Calculated properties

zinc-blende GaAs (F-43m), O on As's site next to Sn on Ga's site, charge +1, spin 1/2, about C3v symmetry, nucleus: As with 4 Ga at 2.44 to 2.46 Å, 4.81 Å from the atom with the most spin, mean of 3 alike
functional: r2SCAN on HSE06 geometries
remark: this charge is never the stable one; rough, as it's sensitive to the k-mesh
quadrupole coupling constant e²qQ/h of ⁷⁵As: -6.83 MHz